Computed values

Formula & Symmetry & Theory & Remark & Formation energy per atom [eV/atom] \\
\hline
ordered MgS0.5Se0.5 & No. 31 & HSE06 & - & -1.48 \\
ordered In0.5Al0.5P0.5Sb0.5 & No. 156 & r2SCAN+D3(BJ)+SOC & doubtful: it includes the strain energy of another functional's geometry & -0.28 \\
ordered WRu3Si0.5Ge1.5 & No. 107 & PET-OMat-S (machine-learned potential) & - & -0.19 \\
Cu3MnO4 & No. 69 & r2SCAN & - & -1.03 \\
CuNb5Pt4 & No. 123 & SevenNet-0 (machine-learned potential) & doubtful: it relaxed to a cell whose proportions differ from the given one's by over 8% & -0.42 \\
La3Mn2N5 & No. 71 & PET-OMat-S (machine-learned potential) & not the ground state & -1.06 \\
Ca3MgGe8O20 & Pm & PBEsol & - & -2.17 \\
MgCdSe2 & I-42d & MACE-MPA-0 (machine-learned potential) & - & -0.94 \\